Calculated properties

As-for-Si substitution at the abrupt interface of SiO<sub>2</sub> with (111)-oriented Si (sheet concentration of 1.95×10¹⁴ atoms/cm²) was studied in r²SCAN (remark: an idealized interface; this method failed its lab check), where its segregation energy (from the interior of Si) equals -0.12 eV. Within HSE06 + SOC, the Al<sub>x</sub>Ga<sub>1−x</sub>N (x = 0.8125)/AlN heterojunction (substrate: AlN(0001)) (remark: this method failed a lab check: barrier for holes) is found to have a hole barrier from the first layer into the second of 0.089 eV. Si(111) covered by TiSi, with O segregation was studied in r²SCAN, where its interface energy equals 0.36 J/m². Within r2SCAN+rVV10, orthorhombic GdScO<sub>3</sub>(001)/rhombohedral Ba<sub>3</sub>Nb<sub>2</sub>O<sub>8</sub>(01-12) is found to have a work of separation of 1.48 J/m², a shortest distance across of 2.28 Å and an interface dipole of 0.48 eV.